Calculated properties

compound & system & functional & remark & net Mo growth per cycle at 200 °C [atoms/nm²] & net Si growth per cycle at 200 °C [atoms/nm²] & net Mo growth per cycle at 300 °C [atoms/nm²] & net Si growth per cycle at 300 °C [atoms/nm²] \\
\hline
thermal MoSi2 ALD on Si-terminated hexagonal MoSi2(10-11) using a MoI4/SiH3CH3 pulse sequence & doses: 10 Pa for 2 s then 100 Pa for 10 s, with 5 s purges & a mean-field microkinetic model on RPBE//rev-vdW-DF2 (worse than guessing on published processes) & this model missed its lab check; growth from the precursor alone may be false; saturation is unsure, as dense layers rebuild the surface; unlimited, CVD-like growth from an endless supply of gas, off the film's composition & 0.60 & 0.00 & 22 & 0.00 \\